Simulation summary

| compound | case | theory | remark | largest Δd(C-C) on adsorption [Å] |
|---|---|---|---|---|
| CoCp2 adsorbed on bare RuAl(110) | molecularly adsorbed at 1.00 per nm² | r²SCAN+rVV10 | partly dissociated, with a bond stretched by over 18%; at best metastable, as a reacted form is lower in r2SCAN+rVV10 | 0.097 |